Calculated properties

PET-OMat-S (machine-learned potential) run on TaAg2Al5 (No. 139) finished: enthalpy of formation = -0.15 eV per atom